{"compound": "MgCd3SeTe3", "space_group": "#156", "method": "hybrid DFT (HSE06)", "theoretical band gap Eg [eV]": 1.40}